Simulation summary

Task: estimate the r2SCAN+SOC result for Pd2Bi in Cmc21.
Answer: density of states within about 0.4 eV of the Fermi level 0.354 states/eV per atom

Q: What does r2SCAN give for Ag₄Ba₂SrCaBi₄ in C2/m?
A: The density of states within about 0.4 eV of the Fermi level is 0.059 states/eV per atom.

Task: estimate the WC result for ScCoC (scandium cobalt carbide) in P4₂/mmc (ferromagnetically ordered).
Answer: density of states within about 0.4 eV of the Fermi level 0.653 states/eV per atom and spin polarisation near the Fermi level -8.12 %

Task: estimate the LDA result for GeSeS in P4/mbm.
Answer: density of states within about 0.4 eV of the Fermi level 0.135 states/eV per atom

Task: estimate the PBEsol result for SrMgCoGa2 in P4/mmm (spins alternating (001) planes) (remark: doubtful: the average over energy may be far from the value at the Fermi level itself, and can even change the other way).
Answer: density of states within about 0.4 eV of the Fermi level 0.585 states/eV per atom

Task: estimate the HSE06+D3(BJ) result for C₈H₆N₂O₂Te₄ in P1̄.
Answer: density of states within about 0.4 eV of the Fermi level 0.068 states/eV per atom

Task: estimate the HSE06 result for FeGa5 in I4/mcm.
Answer: density of states within about 0.4 eV of the Fermi level 0.333 states/eV per atom, spin polarisation near the Fermi level -32.37 % and largest spin moment on one atom 2.714 μB

Task: estimate the AM05 result for intermetallic Ta₁₁Cr in Cmmm (ε_biax = +1.6% in the (100) plane).
Answer: density of states within about 0.4 eV of the Fermi level 1.259 states/eV per atom

Task: estimate the r2SCAN result for TaCoGe (tantalum cobalt germanide) in P4₂/mmc.
Answer: density of states within about 0.4 eV of the Fermi level 0.598 states/eV per atom and energy relative to the F-43m order 381.1 meV/atom

Q: What does LDA give for intermetallic MnPd₄ in P1̄ (uniaxial [010] strain of +1%)?
A: The density of states within about 0.4 eV of the Fermi level is 1.125 states/eV per atom and the largest spin moment on one atom is 3.817 μB.

Q: What does MS1 give for Ir2Co4PtGeSi4 in I4mm?
A: The density of states within about 0.4 eV of the Fermi level is 0.307 states/eV per atom, the spin polarisation near the Fermi level is -1.84 % and the largest spin moment on one atom is 0.894 μB.

Q: What does r2SCAN give for InAl₂NP₂ in P3m1?
A: The density of states within about 0.4 eV of the Fermi level is 0.054 states/eV per atom.